First-principles data

We ran hybrid DFT (HSE06) on a rhenium dopant on a magnesium site in ordered Mg0.125Zn0.875Se in F-43m (atomically ordered alloy) and found that its distance from the Re atom to its nearest neighbour, Se (charge +3) is 2.35 Å, its displacement of the Re atom from the lattice site (charge +3) is 0.02 Å, its distance from the Re atom to its nearest neighbour, Se (charge +2) is 2.37 Å, its displacement of the Re atom from the lattice site (charge +2) is 0.02 Å, its distance from the Re atom to its nearest neighbour, Se (charge +1) is 2.40 Å and its displacement of the Re atom from the lattice site (charge +1) is 0.01 Å.